First-principles data

When a 2D form of platinum telluride (Pt3Te2) [No. 139] (3 monolayers) is calculated with PBE+D3(BJ), the mean nearest-neighbor separation is 2.646 Å, the thickness between the outermost atoms is 21.61 Å and the average spacing between adjacent layers is 8.217 Å.